{"compound": "reaction Ru(C6H6)(chd)* + O* → Ru(C6H6)* + cyclo[CH(O)CH2CH2CHCHCH]* on Ru(0001) precovered with 7.5 O per nm²", "system": "1.59 nm² cell, chd: 1,3-cyclohexadiene", "method": "harmonic transition-state theory on rev-vdW-DF2", "remark": "this method missed its lab check on clean surfaces' barriers; only an estimate, as no saddle converged; may be too fast, as any rise to the separated fragments isn't counted", "log10 k_fwd (s⁻¹ per site, unit coverages) at 200 °C": -36.9, "log10 k_fwd (s⁻¹ per site, unit coverages) at 300 °C": -28.3, "log10 k_fwd (s⁻¹ per site, unit coverages) at 400 °C": -22.3}
{"compound": "the reaction Mo((CH3)3CN)2Cl2* + Si(CH3)3* → Mo((CH3)3CN)2Cl* + SiCl(CH3)3* on Mo(110)", "method": "harmonic transition-state theory on rev-vdW-DF2", "remark": "this method missed its lab check on barriers", "log10 k_fwd (s⁻¹ per site, unit coverages) at 200 °C": -7.3, "log10 k_fwd (s⁻¹ per site, unit coverages) at 300 °C": -3.5, "log10 k_fwd (s⁻¹ per site, unit coverages) at 400 °C": -0.9, "log10 of the reverse rate coefficient in s⁻¹ per surface site at 300 °C, for unit coverages of the reacting species": 7.8}